Calculated properties

Crystal  System  Theory  Si–Cl distance (bond formed in the reaction) [angstrom]  Mayer bond order of the Si–Cl bond formed in the reaction
reactant complex (RC) for the ligand-exchange reaction ReCl5 + SiH3N(CH3)2 → Re(N(CH3)2)Cl4 + SiH3Cl in the gas phase  in the S = 1 spin state  ωB97X-D3(BJ)  3.08  0.09